DFT results

- PbPtF6 (space group R-3m): r2SCAN avg. Bader vol. (Pb) 19.8 Å^3, avg. Bader vol. (Pt) 12.4 Å^3, avg. Bader vol. (F) 12.8 Å^3
- Y3Mg3PtCuAu (space group P-6): r2SCAN electric field gradient V_zz at Y 4.48 ×10²¹ V/m², Y-site field-gradient asymmetry parameter 0.11, electric field gradient V_zz at Mg -0.33 ×10²¹ V/m², Mg-site field-gradient asymmetry parameter 0.59, size of the Mg NMR quadrupolar coupling C_Q 1.57 MHz, highest NQR transition frequency for Mg 0.444 MHz